r2SCAN with HSE06 band edges gives interstitial H in AgZn2InS4 [I-42m] (in the growth that favours it most) a formation energy (EF = Eg/2) of 1.32 eV.

r2SCAN with HSE06 band edges gives a vacancy on the zinc sublattice (V_Zn) in ZnCu2SiTe2S2 [C2] (at the chemical potential limit most favorable to the defect) a formation energy (EF = Eg/2) of 0.34 eV.